First-principles data

With r2SCAN, we obtain for iron palladium (space group Fd$\bar{3}$m) a theoretical density of 9.75 g/cm3, an E$_{compound}$ − E$_{competing}$ phases of 92 meV per atom, a cohesion energy of 4.41 eV atom⁻¹ and a D(E$_F$) of 0.77 per eV per atom. With r2SCAN, we obtain for NaMoOF2 (space group Imma) a theoretical density of 4.48 g/cm3, an E$_{compound}$ − E$_{competing}$ phases of 321 meV per atom and a cohesion energy of 4.49 eV atom⁻¹.